Calculated properties

## underdense amorphous InGaZnO₄ of density 5.53 g/cm³, H atom (neighbours Zn at 1.66 Å (which has 3 O), Zn at 1.68 Å (3 O); nearest O at 2.67 and 2.83 Å) at an O vacancy holding one H (charge +1; as H on metal; the missing O was bonded to 1 In and 2 Zn; nearest metals Zn at 1.5 Å, Zn at 1.6 Å, In at 2.5 Å, Ga at 2.9 Å and Zn at 3.4 Å)
HSE06 on r2SCAN geometries results
remark: such values missed their lab check, which had only other elements; a learned potential made the glass
²H quadrupolar coupling constant (C_Q): 0.060 MHz
electric field gradient asymmetry parameter: 0.58